1. monoclinic ZrO₂, Cu_Zr defect, charge -2, spin 1/2, about C1 symmetry, nucleus: Zr with 7 O at 2.01 to 2.31 Å, 3.6 Å from the atom with the most spin: HSE06 (remark: hardly checked against measurements for such a metal; the isotropic part is numerically unsure by about 3 MHz; the isotropic part lacks core polarization) isotropic ⁹¹Zr hyperfine coupling a -5.43 MHz